Computed values

RPBE predicts that volume diffusion of sulfur in ruthenium (remark: the same calculation in r2SCAN missed its lab check) has a Q = E_f + Em (E_f = 0 if no defect must form) of 2.76 eV.